DFT results

| Crystal | Space group | Case | Functional | Result |
|---|---|---|---|---|
| monoclinic O25Ta4Y10 | Pm | - | the Bethe-Salpeter equation (on r2SCAN's bands) | lowest singlet exciton binding energy from the Bethe–Salpeter equation 0.787 eV; exciton singlet–triplet splitting 77.2 meV; offset above S_1 of the lowest singlet exciton that is not optically dark 136 meV |
| K3NdSb2O6 | P-3 | temperature: 300 | HSE | largest eigenvalue of the κ_l tensor at room temperature (HSE06 + BTE) 1.27 W m-1 K-1; κ_L,avg (300 K, isotopically pure, BTE, HSE06) 1.08 W m-1 K-1; τ_4ph⁻¹/τ_tot⁻¹ for heat-carrying phonons at room temperature (HSE06, Boltzmann equation) 26.4 %; thermal-conductivity-weighted median phonon mean free path at room temperature from HSE06 BTE calculations 5.7 nm; BTE-calculated a-axis lattice thermal conductivity κ_L at room temperature at the HSE06 level 1.27 W m-1 K-1; HSE06-BTE κ_l ∥ b at room temperature 1.27 W m-1 K-1 |
| skippenite (Bi2TeSe2) | R-3m | - | r2SCAN+rVV10 | largest principal value of the r2SCAN BTE lattice thermal conductivity tensor at room temperature 2.17 W m-1 K-1 |
| monoclinic BaMn2O9P2 | C2 | - | r2SCAN+U | r²SCAN+U fraction of the positive part of CTE(300 K) compensated by modes with γ_i < 0 12 %; r2SCAN+U full-QHA orientation-averaged linear expansion coefficient α_L(300 K) 6.2 ×10⁻⁶ K⁻¹; thermoelastic relaxation strength Δ_TE (r2SCAN+U, T = 300 K) 2.64 parts per thousand |
| orthorhombic Ca3Ga2Pd2(111) slab | Pbcm | - | r²SCAN | surface formation energy 0.90 J m-2 |
| orthorhombic O6SrV2 | Pnma | - | DD-RSH-CAM with spin-orbit coupling | calculated E_gap 5.74 eV |
| orthorhombic CuO4Ru | Cmmm | - | HSE | calculated lowest direct bandgap 1.47 eV; ρ_calc 6.13 g/cm^3; E_hull (compound itself excluded from the hull) 175 meV/atom |
| tetragonal AlNi14Si | P4/mmm | - | r²SCAN | net spin moment 0.49 Bohr magnetons per atom |
| orthorhombic CaGa(150) slab | Cmcm | - | r2SCAN+rVV10 | E_vac − E_F 2.94 eV |
| monoclinic Al3Ca2Cu7(100) slab | P2/m | - | r²SCAN | E_vac − E_F 3.85 eV |
| zinc-blende CGe | - | - | Boltzmann equation in r2SCAN | r2SCAN Boltzmann-transport lattice thermal conductivity anisotropy (highest/lowest direction) at room temperature 1.00; r2SCAN BTE phonon thermal conductivity κ_ph in the direction of poorest heat conduction at room temperature 286.39 W m-1 K-1; mean relative phonon linewidth at room temperature (r2SCAN) 0.1 %; directionally averaged lattice thermal conductivity κ_L at room temperature from the r2SCAN phonon BTE 286.39 W m-1 K-1 |
| orthorhombic HgHo2Pb3(151) slab | Cmmm | - | r²SCAN | surface formation energy 0.70 J m-2 |
| rhombohedral Br6Ga2Sr | R3 | - | a photodiode's simulation (drift-diffusion, with HSE06's gap and AMSET on r2SCAN's bands) | bandwidth × quantum efficiency 0.00 GHz; quantum efficiency η at λ = 355 nm 0.00 % |
| orthorhombic AsMgPSn | I212121 | - | Boltzmann equation in r2SCAN | proportion of κ_L due to wave-like phonon tunnelling at room temperature (Boltzmann equation, r2SCAN) 0.58 %; r2SCAN Boltzmann-transport lattice thermal conductivity anisotropy (highest/lowest direction) at room temperature 1.08; r2SCAN BTE phonon thermal conductivity κ_ph in the direction of poorest heat conduction at room temperature 12.85 W m-1 K-1; average relative linewidth ⟨Γ/ω⟩ at room temperature from the r2SCAN phonon Boltzmann equation 0.79 %; κ_l,avg at room temperature (r²SCAN) 13.4 W m-1 K-1 |
| tetragonal HgNaSr | I4/mmm | - | r2SCAN+rVV10 | mean atomic volume 32.3 Å3/atom |
| ZnRe2O8 | P-3m1 | - | BSE on r2SCAN | X-ray linear dichroism (XLD) at the oxygen K edge 1.61 Mb; energy of the first O K-edge peak below the conduction band minimum (BSE) 3.7 eV |